Calculations on gaseous VH(OEt)3⁻ (triplet, anion of: triethoxohydridovanadium) with PBE0-D3(BJ)//ωB97X-D3(BJ) (remark: the singlet is spin-contaminated, so the true gap is probably about twice this) yield an electronic energy of the singlet state with respect to the triplet state of 0.50 eV.

Calculations on gaseous CoCp(C2Me2) (name: (2-butyne)(cyclopentadienyl)cobalt) with PBE0-D3(BJ)//ωB97X-D3(BJ) (remark: the singlet is spin-contaminated, so the true gap may differ much; a ground state's spin is unsure) yield an electronic energy of the singlet state with respect to the triplet state of 0.24 eV.